Computed values

formula & system & method & remark & result \\
\hline
methyl-terminated amorphous SiO$_2$ with residual OH (2.8 Si-CH$_3$ and 1.4 OH per nm²), a model of SiOCH & dichlorobis(cyclopentadienyl)hafnium adsorbed, A = 1.45 nm² per cell & r2SCAN+rVV10 & one patch of a glass that a learned potential made; the slab may have a lower form & adsorption-induced dipole moment per cell, positive if its positive end points away from the surface -0.15 e Å; vibrational zero-point term in the adsorption energy 0.03 eV; adsorption entropy from harmonic vibrational frequencies at 250 °C and 1 bar -200 J/(mol K) \\
amorphous InGaZnO$_4$ surface bearing 6.9 OH groups per nm² & MoO2Cl2 adsorbed, A = 1.16 nm² per cell & transition-state theory on r2SCAN+rVV10 & not checked against measurements; one patch of a glass that a learned potential made; the adsorbed molecule has a nearly broken bond; the slab has a lower form & Arrhenius E$_{des}$ for intact molecular desorption at 250 °C 1.99 eV; log10 of the frequency factor for molecular desorption in s⁻¹ at 250 °C 19.3; common logarithm of k$_{des}$ in s⁻¹ for the molecularly adsorbed species leaving intact at 150 °C -4.4; common logarithm of k$_{des}$ in s⁻¹ for the molecularly adsorbed species leaving intact at 250 °C 0.2; common logarithm of k$_{des}$ in s⁻¹ for the molecularly adsorbed species leaving intact at 350 °C 3.2; common logarithm of k$_{des}$ in s⁻¹ for the molecularly adsorbed species leaving intact at 450 °C 5.4 \\
ionizing collision of an electron with a free TiCl$_3$(NH$_2$) molecule producing TiCl$_2$(NH$_2$) + Cl⁺ + 2e & - & B2GP-PLYP-D3(BJ)//ωB97X-D3(BJ) & not checked against measurements & thermochemical onset at 0 K 17.02 eV \\
Al$_2$SiO$_5$ (amorphous) & reaction Si-O + H2O → Si-OH + H-O of one molecule with one Si-O bond, single reaction site chosen for low E$_{product}$, 1.61 Å bond, first shell of attacked Si: 4 O, of leaving O: 1 Si and 1 Al, θ(Si–O–Al) = 113° & r2SCAN+rVV10 & a learned potential made the glass; other bonds change too & zero-point shift in the energy of the molecular precursor state at the bond (free gas and empty glass as reference) 0.12 eV; reaction-energy zero-point correction ΔZPE (free gas and pristine glass as reference) 0.08 eV \\
aqueous-phase ligand substitution [LaF$_3$(H$_2$O)$_5$] + F⁻ → [LaF$_4$(H$_2$O)$_3$]⁻ + 2 H$_2$O & - & r2SCAN-D4/SMD//B3LYP-D4 with 12 explicit outer waters & the same calculation in ωB97M-V/SMD missed its lab check; the method's mean absolute error on like measurements is 1.9 log units & log₁₀ K$_{bind}$ (25 °C) -2.0 \\
gaseous CHFBr2 & name: dibromofluoromethane & ωB97M-V//ωB97X-D3(BJ) & not checked against measurements; spin-contaminated & E(neutral) − E(anion) at the optimised anion geometry (weakly bound fragments) 3.75 eV \\
a free-standing (100) film of 6 cation layers cut from rutile (P42/mnm) TiO2 & at -2% biaxial strain, bare & r2SCAN+rVV10 & not checked against measurements & average cation Bader charge in cation layer 1 from the surface (averaged over both surfaces) 2.27 e; average cation Bader charge in cation layer 2 from the surface (averaged over both surfaces) 2.35 e; average cation Bader charge in cation layer 3 from the surface (averaged over both surfaces) 2.35 e \\
gaseous ReI4 & name: rhenium tetraiodide & ωB97M-V//ωB97X-D3(BJ) & - & ground-state multiplicity 4 \\